Q: What does r2SCAN+rVV10 give for SnSb₂O₆ in C2/c, No. 15?
A: The reflectivity R(λ = 589 nm) is 21.17 %, the index of refraction n for 589 nm light is 2.572, the extinction coefficient k at 589 nm is 0.540, the index of refraction n for 193 nm light is 1.962 and the extinction coefficient k at 193 nm is 1.075.

Q: What does BEEF-vdW give for YPd5Se in P4/mmm (on the lattice of YPd5Te)?
A: The reflectivity R(λ = 589 nm) is 49.64 %, the index of refraction n for 589 nm light is 3.049, the extinction coefficient k at 589 nm is 2.797, the index of refraction n for 193 nm light is 1.169 and the extinction coefficient k at 193 nm is 1.686.

Task: estimate the DFT (r2SCAN) result for In₆P₃BiSb₂ in P3m1, No. 156.
Answer: reflectivity R(λ = 589 nm) 38.06 %, index of refraction n for 589 nm light 3.767, extinction coefficient k at 589 nm 1.266, index of refraction n for 193 nm light 0.974 and extinction coefficient k at 193 nm 2.256

Task: estimate the DFT (PBEsol) result for Cd4ZnO5 in R3m.
Answer: reflectivity R(λ = 589 nm) 15.28 %, index of refraction n for 589 nm light 2.050, extinction coefficient k at 589 nm 0.614, index of refraction n for 193 nm light 1.877 and extinction coefficient k at 193 nm 0.685

Q: What does DFT (r2SCAN) give for WPt3 in P63/mmc?
A: The reflectivity R(λ = 589 nm) is 58.98 %, the index of refraction n for 589 nm light is 4.152, the extinction coefficient k at 589 nm is 3.734, the index of refraction n for 193 nm light is 1.406 and the extinction coefficient k at 193 nm is 2.152.

Task: estimate the OFR2 result for MoCuAl₂ in P4/mmm, No. 123.
Answer: reflectivity R(λ = 589 nm) 46.14 %, index of refraction n for 589 nm light 3.231, extinction coefficient k at 589 nm 2.468, index of refraction n for 193 nm light 2.002 and extinction coefficient k at 193 nm 2.464

Q: What does DFT (PBEsol) give for Ta₃Ni₅ in Cmmm, No. 65?
A: The reflectivity R(λ = 589 nm) is 59.94 %, the index of refraction n for 589 nm light is 3.752, the extinction coefficient k at 589 nm is 3.858, the index of refraction n for 193 nm light is 1.246 and the extinction coefficient k at 193 nm is 2.642.

Task: estimate the DFT (r2SCAN) result for GeMg₄O₅ in I4/mmm, No. 139 (P = 15 GPa) (remark: doubtful).
Answer: reflectivity R(λ = 589 nm) 13.52 % and extinction coefficient k at 589 nm 0.520